Calculated properties

Interstitial W in wurtzite GaN (P63mc) (charge +2, spin 1, about Cs symmetry, nucleus: Ga with 4 N at 1.90 to 2.00 Å, 2.84 Å from the atom with the most spin, mean of 2 alike) was studied in r2SCAN on HSE06 geometries, where its ⁶⁹Ga quadrupolar coupling constant CQ equals -23.0 MHz and its atomic spin population (Voronoi partitioning) equals 0.015 electrons.
A pair made of calcium at the gallium position and indium at the gallium position in β-Ga2O3 (charge 0, spin 1/2, on the Ga site with 6 O at a mean 2.00 Å and the Ga site with 6 O at a mean 2.00 Å, about C1 symmetry, nucleus: Ga with 6 O at 1.94 to 2.08 Å, 4.39 Å from the atom with the most spin) was studied in r2SCAN on HSE06 geometries, where its ⁶⁹Ga quadrupolar coupling constant CQ equals 11.3 MHz and its atomic spin population (Voronoi partitioning) equals 0.000 electrons.